Ni(cyclo[CCHCHCHCH])(NO) adsorbed on Al/Ni-terminated NiAl(110) by RPBE//rev-vdW-DF2 (remark: the same calculation in rev-vdW-DF2 missed its lab check) => formation energy (against Ni(s), CH4(g), NH3(g), H2O(g) and H2(g)) 10.09 eV
reaction step from Al(CH3)3* and WF6* to Al(CH3)3F* and WF5* on the W(110) facet by harmonic transition-state theory on RPBE//rev-vdW-DF2 (remark: a pose with a barely broken bond is lower; no saddle, as the path falls straight to the products; further bonds break past the saddle) => log10 of the backward rate constant in s⁻¹ (300 °C, per site at unit coverages) 1.2
SiO2 on the polar faces of GaN, N atom (bonded to 4 Ga at 1.90 to 2.05 Å; 5.2 Å from the defect's centre; 0.8 Å into the GaN from the interface at the N face (000-1) of GaN) at an N vacancy (charge +1; 5.9 Å into the GaN from the interface at the N face (000-1) of GaN) in a stack by r2SCAN ΔSCF on HSE06 geometries (remark: atoms' shifts narrowly missed their lab check; one small model of the interface) => core-level N 1s binding-energy shift (relative to the mean line inside the GaN without the defect) 0.20 eV
slab model of the orthorhombic Pca21 Hf0.5Zr0.5O2 (010) surface (free-standing, 6 cation layers), polar along c, Hf and Zr ordered in alternate layers, after adsorption of 1 H2O on each face of the 27 Å² cell by r2SCAN+rVV10 (remark: not checked against measurements) => spacing between cation layers 1 and 2 (counted from the surface, mean of both faces) 2.305 Å, spacing between cation layers 2 and 3 (counted from the surface, mean of both faces) 2.699 Å, spacing between cation layers 3 and 4 (counted from the surface, mean of both faces) 2.329 Å